Calculated properties

- BaIrAs2(001) slab (Cmcm), 6.8 Å film: r²SCAN electronic density of states near the Fermi level (within about 0.2 eV) 0.791 states/eV per atom
- Cs2TlRhCl6 (Fm-3m): HSE calculated largest energy gap near the Fermi level 3.289 eV, calculated E_LUMO − E_HOMO 3.289 eV
- YRu2GeSi (I4mm): GGA-PBEsol second-order elastic constant C33 229.7 GPa, second-order elastic constant C44 67.22 GPa, Poisson's ratio (Hill) 0.298, polycrystalline longitudinal elastic wave velocity vl 5.701 km/s, transverse acoustic velocity vT in polycrystalline form 3.058 km/s, Debye temperature derived from elastic moduli 397.2 K
- ScAuZnAl, (110) slab, about 9 Å thick, with Cd for the outermost Zn: HISS+SOC calculated VBM–CBM gap 0.00 eV
- antiferrodistortive strontium titanium oxide: r²SCAN formation enthalpy -3.50 eV/atom [experiment: SrTiO3 (Pm-3m): formation enthalpy -3.46 eV/atom]
- MnAgAl2(110) slab (P4/mmm), 9.8 Å film: GGA-PBEsol E_vac − EF 4.68 eV
- Zr2Ir3In2 (R-3m), neutral vacancy on the Ir sublattice (VIr) (11-fold site), 28-atom cell, from the pure elements: r²SCAN+D3(BJ)-ATM ΔEf 2.20 eV
- IrRh2(001) slab (I4_1/amd), 22.8 Å film: r²SCAN surface energy σ 3.01 J m⁻²
- Pb4SnS5(110) slab (I4/m), 6.6 Å film: HISS calculated minimum direct band gap 1.619 eV
- Zr3Nb2Sn3 (P6_3/mcm), neutral vacancy on the Sn sublattice (VSn), 32-atom cell, from the pure elements: MACE-MPA-0 (machine-learned potential) ΔEf 3.44 eV
- Ta2Nb5N7 (P-6m2), N-site P (PN) (site 3 of 4), 4.76% P: HSE calculated E_LUMO − E_HOMO 0.000 eV
- Co3CuAl4 (P2/m), Cu-site Pt (PtCu), 1 in 4: WC (remark: doubtful: it includes the strain energy of another functional's geometry) substitution energy E_sub -1.27 eV